* La3Al3Si in Imm2, (010) surface, 6.6 Å film: r2SCAN average nearest-neighbor distance 2.793 Å, film thickness measured between the outermost atomic centers 4.407 Å, smallest interatomic separation 2.472 Å